First-principles data

Q: What does r²SCAN give for tetragonal ordered HfTa0.5Nb0.5Ge (P-4m2)?
A: The phonon-limited in-plane resistivity ρ_ab at 300 K is 13.48 μΩ-cm, the ρ_ph(300 K) along c is 37.22 μΩ-cm, the EPC constant λ is 0.264 and the electron mean free path at 300 K is 11.91 nm.

Task: estimate the SevenNet-l3i5 (machine-learned potential) result for TiHfIr2 (P4/mmm) (remark: without LO-TO splitting).
Answer: ω_max(Γ) 232 1/cm

Q: What does PBEsol give for tetragonal ordered LuSc0.5In0.5N2 (P4/mmm) (remark: without LO-TO splitting)?
A: The ω_max(Γ) is 497 1/cm.

Task: estimate the LDA (VWN) result for δ-Al3Pd2 (P-3m1) ((11-20) biaxial strain, ε_∥ = +2%, ε_⊥ = 0).
Answer: density of states within about 0.2 eV of the Fermi energy 0.242 states/eV per atom